Compound; Case; Theory; Remark; N↑ − N↓ in the atom's Voronoi cell [electrons]
monoclinic HfO2; pair made of substitutional tin on the hafnium site and substitutional tin on the hafnium site (Sn_Hf–Sn_Hf), charge -1, spin 1/2, about C1 symmetry, nucleus: Sn with 6 O at 2.03 to 2.21 Å, part of the defect, 4.0 Å from the atom with the most spin; r²SCAN on HSE06 geometries; this charge is never the stable one; 0.015
diamond cubic Si; pair made of interstitial fluorine and substitutional tellurium (F_i–Te_Si), charge 0, spin 1/2, about C3v symmetry, nucleus: Si with 4 Si at 2.35 to 2.36 Å, 5.79 Å from the atom with the most spin, mean of 6 alike; DD-PBE0 on HSE06 geometries; "the cell is far too small for this state; sensitive to the k-mesh"; 0.006
4H-SiC; pair made of substitutional titanium on the silicon site and substitutional sulfur on the carbon site (Ti_Si–S_C), 4H polytype, charge +1, spin 1/2, on the quasi-cubic site of C and the quasi-cubic site of Si, about Cs symmetry, nucleus: C with 4 Si at 1.87 to 1.89 Å, 4.05 Å from the atom with the most spin, mean of 2 alike; r²SCAN on HSE06 geometries; not fully relaxed; 0.011